At the DFT-r2SCAN level, a ZrCu₂Si₂(001) slab in I4/mmm (slab: large) shows an adsorption energy of Cl by r2SCAN of -1.73 eV, an adsorption energy of OH by r2SCAN of -0.49 eV and an adsorption energy of Cl less that of OH by r2SCAN of -1.24 eV.
According to DFT-r2SCAN, Fe₂Co₂Al₇ in R-3m has a formation energy of -0.12 eV/atom.